## substitutional C on the Si site near the SiO2/4H-SiC(1-100) interface, 2.7 Å into the amorphous SiO2 from interface 1, at a site bonded to 4 O
r2SCAN meta-GGA results
remark: one site in one model; one charge is only metastable; the same calculation in HSE06 missed its lab check
E(0/-2) − EV in terms of the 4H-SiC valence band edge: 2.88 eV